{"compound": "thermal ALD of NiSi on Ni/Si-terminated NiSi(111) from NiCp2, then SiCl4, then H2", "system": "doses: 10 Pa for 2 s then 100 Pa for 10 s then 100 Pa for 10 s, with 5 s purges", "method": "a mean-field microkinetic model on rev-vdW-DF2 (worse than guessing on published processes)", "remark": "this model missed its lab check; the model has no sink for the precursor's carbon, so any that stays limits growth; no growth of NiSi, with solid C favoured; that may be false, as this functional puts deposition too far uphill; not yet steady", "net Ni growth per cycle (300 °C) [atoms/nm²]": 0.00, "net Si growth per cycle (300 °C) [atoms/nm²]": 0.0092, "net Ni growth per cycle (400 °C) [atoms/nm²]": 0.052, "net Si growth per cycle (400 °C) [atoms/nm²]": 0.052}
{"compound": "thermal ALD of Ni2Si on Ni-terminated δ-Ni2Si(100) (axes b < a < c) from NiCl2, then Si3H8", "system": "doses: 10 Pa for 2 s then 100 Pa for 10 s, with 5 s purges", "method": "a mean-field microkinetic model on r2SCAN+rVV10//rev-vdW-DF2 (worse than guessing on published processes)", "remark": "this model missed its lab check; growth from the precursor alone may be false; some by-products' volatility is assumed; saturation is unsure, as dense layers rebuild the surface; self-limited growth, off the film's composition; the amount may depend on the film's assumed reach", "net Ni growth per cycle (100 °C) [atoms/nm²]": 23, "net Si growth per cycle (100 °C) [atoms/nm²]": 45}